Simulation summary

We ran SevenNet-0 (machine-learned potential) on CsInF3 (space group Fm-3m, No. 225) and found that its E_form is -2.50 eV atom⁻¹.
We ran optB88-vdW on Y4CNO2 (space group I4/mmm, No. 139) and found that its DOS near EF (about ±0.2 eV) is 0.187 states/eV per atom.